Computed values

| Crystal | Symmetry | System | Functional | Remark | Result |
|---|---|---|---|---|---|
| otherwise Cl-covered Si(001)-2×1 | - | reaction C2H2(g) → C2H2* (addition to dangling bonds; one C atom bonds to each site) at the two atoms of one dimer (bare Ge and bare Ge), 2.36 nm² cell | transition-state theory on ωB97M-V//r2SCAN+rVV10 | r2SCAN+rVV10 missed its lab check on barriers | base-10 logarithm of the per-site rate (s⁻¹, per free site) of barrier crossing from the gas at 1 Torr and 400 °C 4.9; base-10 logarithm of the per-site rate (s⁻¹, per free site) of barrier crossing from the gas at 1 Torr and 600 °C 4.4; base-10 logarithm of the per-site rate (s⁻¹, per free site) of barrier crossing from the gas at 1 Torr and 800 °C 4.1; base-10 logarithm of the per-site rate (s⁻¹, per free site) of barrier crossing from the gas at 1 Torr and 1000 °C 4.0; log10 of the rate constant in s⁻¹ from the adsorbed state at 400 °C 9.0; log10 of the rate constant in s⁻¹ from the adsorbed state at 600 °C 9.8 |
| α-cristobalite SiO2(101) with 4.9 single silanols per nm² | - | Al atom (bonded to 3 N, and to O of the surface) of intact adsorbed Al(NMe2)3, coverage 0.61 per nm² | PBEsol ΔSCF on r2SCAN+rVV10 geometries | its lab check passed, but had no case like this; its calibration, in a metal, may not carry over; at best metastable, as a reacted form is lower | Al 2p3/2 BE (vs. E_vac of the adsorbate-free surface, one-point calibration to experiment) 79.02 eV |
| trigonal Ta2C | P-3m1 | interstitial Ni diffusion | DFT (r2SCAN) | not checked against measurements | E_m in the (001) plane 2.67 eV; E_m (3D), upper bound 4.03 eV; dissolution energy of Ni at the rate-limiting saddle point (reference: bulk nickel) 6.32 eV |
| amorphous indium gallium oxide with an atomic In:Ga ratio of 1:1 | - | O atom (bonded to 3 Ga; 2.87 Å from the defect) at an O vacancy holding two H (charge +2; as one H on metal and a hydroxyl; the missing O was bonded to 2 In and 1 Ga; nearest metals Ga at 1.9 Å, In at 2.3 Å, In at 2.3 Å, Ga at 3.6 Å and In at 3.7 Å) | DFT (r2SCAN) | not checked against measurements; a learned potential made the glass; without the cell's charged background, about 0.2 eV higher per unit of positive charge; with the core hole its sign may differ | initial-state O 1s binding energy relative to the average for oxygen in the defect-free film 0.09 eV; initial-state O 1s core-level shift (CLS) from the same atom's binding energy in the pristine structure -0.06 eV |
| amorphous Si3N4 with 4.3 F and 4.3 NH per nm² | - | - | r2SCAN+rVV10 | one small patch, and a learned potential made the glass; the surface is metastable, as it has a lower form; a thin slab's edges, which may be those of its other face | E_VBM − E_vac -6.22 eV; absolute CBM position (vacuum level at 0) -2.17 eV |
| porous organosilicate glass (SiCOH) with two methyl groups to three Si (modelled as Si27C18O45H54) | - | reaction Si-CH3 + H2 → Si-H + CH4 of one molecule with one Si-CH3 bond, at one 1.83 Å bond picked for a low product, with the attacked Si bonded to 3 O and 1 C, and the leaving C to 3 H and 1 Si at angles of 110°, 110° and 111° to the bond | transition-state theory on r2SCAN+rVV10 | not checked against measurements; the glass is a bond-switching model; other bonds change too; no tunnelling or back reaction | base-10 logarithm of the ZPE-inclusive rate prefactor in s⁻¹ at 900 °C 11.5 |
| bare Cu(111) slab | - | tetrakis(tert-butoxo)hafnium adsorbed, 1.48 nm² surface unit cell | RPBE//r2SCAN+rVV10 | not checked against measurements | adsorption energy for molecular (undissociated) adsorption, negative if favourable 2.70 eV |
| O-site F dopant in amorphous InGaZnO (In/Ga/Zn = 1/3/2) | - | replacing O that had bonds to Ga (1.85 Å), In (2.06 and 2.12 Å) and Zn (2.47 Å), n-type limit (E_F at CBM), ½F2 and ½O2 reservoirs | HSE06 (relaxed in HSE06) | a learned potential made the glass; not checked against measurements; one site in one model | energy of formation for charge state +1 -0.15 eV |
| monoclinic InGaZnO4 | P2/m | H–F complex (H_{i}–F_{i}), Ga and Zn ordered in rows, charge 0, C1 symmetry, local vibrational mode: the 3rd highest of 6, a bend or wag of H across its bond to O | DFT (r2SCAN) | - | mode kinetic energy fraction on the defect H 0.88; normalized kinetic energy distribution (KED) weight in the mode for a neighboring O atom 2.31 Å away from the defect's F 0.04 |
| the reaction chd* → cyclo[CH2CHCHCHCHCH]* + H* on Ru(0001) | - | chd: 1,3-cyclohexadiene | harmonic transition-state theory on RPBE//rev-vdW-DF2 | - | log10 of the forward rate coefficient in s⁻¹ at 200 °C 12.9; log10 of the forward rate coefficient in s⁻¹ at 300 °C 12.9; log10 of the forward rate coefficient in s⁻¹ at 400 °C 13.0; log10 of the backward rate constant in site⁻¹ s⁻¹ at 300 °C and unit coverages 6.3; common logarithm of the reaction probability per molecule striking the surface from the gas at 300 °C 0.0 |
| gas-phase reaction Hf(OEt)4 + H2S → Hf(OEt)3(SH) + EtOH | - | - | CCSD(T)//PBE0-D3(BJ) | not checked against measurements | reaction enthalpy ΔH_r at T = 298 K 39.4 kJ/mol |
| surface-hydroxylated α-Al2O3(0001) with 15.3 OH_br per nm² | - | etch step *Al + *OH + HCl(g) + H2O(g) → *Al-Cl + H2O(g) + H2O(g) (HCl turning OH into H2O, with H2O as the proton's relay), surface unit cell of 1.37 nm² | HSE06-D3(BJ)//r2SCAN+rVV10 | not checked against measurements | ΔE_r from isolated reactants to desorbed products 0.19 eV; final-state energy before desorption, relative to the separated reactants -0.86 eV; desorption energy of the two gaseous products together 1.05 eV |
| gaseous BH(NMe3) | - | name: hydrido(trimethylamine)boron | PBE0-D3(BJ)//ωB97X-D3(BJ) | a ground state's spin is unsure | ΔE_elec(triplet − singlet) 0.00 eV |
| an adlayer of acac on Co/Si-terminated CoSi2(110) | - | 1.21 nm² cell, acac: acetylacetonate | rev-vdW-DF2 | not checked against measurements; the surface itself rearranges | average formation energy per adsorbate at a coverage of 4.1 nm⁻², relative to gas-phase CH4, H2O and H2 4.70 eV |
| gas-phase abstraction MoH2Cp2 + H → MoHCp2 + H2 | - | - | ωB97M-V//ωB97X-D3(BJ) | this method missed its lab check on transition metals' reaction enthalpies | enthalpy change of the reaction at 298 K -154.5 kJ/mol; Gibbs free energy of the products relative to the reactants at 100 °C and 1 bar -164.2 kJ/mol; Gibbs free energy of the products relative to the reactants at 200 °C and 1 bar -166.6 kJ/mol; Gibbs free energy of the products relative to the reactants at 300 °C and 1 bar -168.9 kJ/mol; Gibbs free energy of the products relative to the reactants at 400 °C and 1 bar -171.1 kJ/mol |
| gas-phase dissociative electron attachment e⁻ + SiMe3(OAc) → SiMe2(OAc) + CH3⁻ | - | - | ωB97M-V//ωB97X-D3(BJ) | not checked against measurements | thermochemical onset at 0 K 3.91 eV |
| beta-Ga2O3 | - | Ga–Mg complex (Ga_{i}–Mg_{Ga}), charge +2, on the Ga site with 4 O at 1.84 to 1.87 Å and the Ga site with 6 O at 1.94 to 2.07 Å, atom: Mg with 6 O at 1.85 to 2.46 Å and 1 Ga at 2.55 Å, part of the defect | PBEsol ΔSCF on r2SCAN geometries | such values missed their lab check, which had only other elements; the frozen core may make Mg's shifts 10 to 20% too large | Mg 2p BE shift referenced to the magnesium-on-gallium defect with charge -1 1.82 eV |
| parallel bilayer of PtS2 on H-MoTe2 midway between AbA BcA and AbA CaB stacking | - | atomic planes listed from the bottom, A/B/C for anions, layers strained to share one in-plane unit cell | RPA@PBEsol on r2SCAN+rVV10 geometries | not checked against measurements; sensitive to the layer spacing, which this method didn't relax | energy change on going from AbA BcA to this stacking 27.91 meV per unit cell |
| one Co atom on suspended single-layer h-BN with a double vacancy | - | - | RPBE on r2SCAN+rVV10 geometries | not checked against measurements; leaving the opening costs more | ΔE‡ for passage through the sheet, relative to the landing site 0.26 eV |
| dissociation step H2(a) → 2 H(a) over Mo(110) with an adlayer of 1.1 C6H6 per nm² | - | 1.75 nm² surface supercell | rev-vdW-DF2 | - | hydrogen–hydrogen distance in the transition structure (bond being broken) 1.04 angstrom; magnitude of the imaginary vibrational wavenumber at the saddle point, slab kept rigid 720 cm-1; Bader charge on the adsorbate in the transition state (net) -0.33 e; zero-point energy correction to the forward activation energy -0.09 eV |
| gas-phase electron-impact dissociative ionization e + TeO(OH) → Te(OH)⁺ + O + 2e | - | - | B2GP-PLYP-D3(BJ)//ωB97X-D3(BJ) | not checked against measurements | thermochemical onset at 0 K 12.33 eV |
| the gas-phase dissociative ionization e⁻ + SnF4(OMe2) → SnF4 + Me2O⁺ + 2 e⁻ | - | - | B2GP-PLYP-D3(BJ)//ωB97X-D3(BJ) | not checked against measurements | thermochemical onset at 0 K 10.76 eV |
| Co(0001) (clean surface) | - | intact adsorbed acetylacetone (enol), surface coverage 1.19 nm⁻² | r2SCAN on r2SCAN+rVV10 geometries | - | work function Φ of the adsorbate/substrate system 3.97 eV |
| unsupported ultrathin film of rutile-phase SnO2 (P42/mnm) consisting of 6 cation planes parallel to (100) | - | 2 by 1 cell, each surface having taken up 2 NH3 for every 30 Å² | r2SCAN+rVV10 | not checked against measurements; sensitive to the arrangement of H; the k-mesh can miss a band edge | mean ionization potential (IP) of the top and bottom surfaces 4.92 eV; EA (average of both surfaces) 2.69 eV; calculated electronic band gap (counting any surface states) 2.2 eV |
| Mg replacing Al at the 180° (21-30) DW in wurtzite-phase AlN | - | array of kinks spaced 2.5 cells apart on an IDB*, wall moves as the kinks move, defect of charge -1, wall area 82 Å²/defect | r2SCAN on r2SCAN+rVV10 geometries | not checked against measurements; uncorrected for its images' field, which can attract the wall | activation energy of the single wall step that crosses the defect, taken in the easier direction 0.913 eV; activation energy of the single wall step that crosses the defect, taken in the harder direction 0.920 eV; ΔE_barrier for the DW to pass the defect, overall, easier direction 1.127 eV; highest overall energy barrier for domain-wall motion past the defect in the harder direction 1.179 eV |
| gas-phase reaction SiH3(iBu) → SiH3 + iBu | - | - | a collision-limit estimate on r2SCAN-D4//PBE0-D3(BJ) | not checked against measurements | log10 k_∞ (s⁻¹), upper bound, 200 °C -16.7; log10 k_∞ (s⁻¹), upper bound, 300 °C -10.4; log10 k_∞ (s⁻¹), upper bound, 400 °C -6.1 |
| Ni at the coincidence interface of Cu(111) with N-terminated TiN(111) | - | one solute atom per 0.66 nm², matched at 4:3 surface cells, rotated by 30°, TiN strained by -2.4% and -2.4% | DFT-PBEsol | not checked against measurements; an idealized interface, with no sites tried inside the TiN | segregation energy at the most stable site, relative to a substitutional site in bulk Cu (negative = favorable segregation) -0.11 eV |
| gaseous PtCl2 | - | - | PBE0-D3(BJ) | spin-orbit coupling is treated only roughly | permanent electric dipole moment 0.00 D; energy of the highest-lying occupied molecular orbital -8.42 eV; calculated HOMO/LUMO gap, ΔE_H-L 3.24 eV; E_ZPE 6.0 kJ/mol; molar entropy under standard conditions of pressure, 298 K 286 J/(mol K); ω of the strongest IR band (harmonic) 436 cm-1 |
| intermediate in the aqueous cleavage of the Ge-S bond of Ge(OH)3-SGeH3 (a cluster model of sulfur-passivated germanium) by OH⁻ | - | 3 further explicit waters, etchant at 1 mol/L, associative path; at this point: adduct | ωB97M-V/SMD//B3LYP-D4 | - | WBI(Ge–S_leaving) 0.81; partial charge on the central Ge from IAO population analysis 1.50 e; IAO-derived partial atomic charge on the S being displaced -0.52 e |
| monoclinic (P21/c) HfO2 with Al on 6.25% of the cation sites, compensating vacancies on 1.56% of the O sites and uncompensated vacancies on 3.12% of the O sites | - | stress-free, one quasi-random Hf30Al2O61 cell | r2SCAN+rVV10 | - | effective coordination number (ECN) of Al 5.2; average length of bonds to Al 1.919 angstrom; effective coordination number (ECN) of Hf 6.4; average length of bonds to Hf 2.116 angstrom; effective coordination number (ECN) of O 3.3; average length of bonds to O 2.103 angstrom |
| amorphous indium gallium zinc oxide with an atomic ratio of In:Ga:Zn = 2:1:1 | - | O atom (neighbours In at 2.05 Å (which has 5 O), In at 2.09 Å (6 O), In at 2.29 Å (4 O); 2.26 Å from the defect) at an O vacancy holding one H (charge -1; as H on metal; the missing O was bonded to 3 In and 1 Zn; nearest metals Ga at 1.6 Å, In at 1.7 Å, In at 2.4 Å, Zn at 3.0 Å and In at 3.6 Å) | LAK ΔSCF on r2SCAN geometries | not checked against measurements; a learned potential made the glass; metals trap two of the electrons, and in HSE06 such forms are almost never as stable as charge +1; without the cell's charged background, about 0.2 eV higher per unit of positive charge | core-electron binding energy shift ΔCEBE of O 1s from the O mean in the defect-free film -1.01 eV |
| gaseous IrCl2⁺ | - | quintet, cation of: iridium dichloride | ωB97X-D3(BJ) | - | center–ligand internuclear distance R(Ir–Cl) 2.158 angstrom; Cl–Ir–Cl angle 180 ° |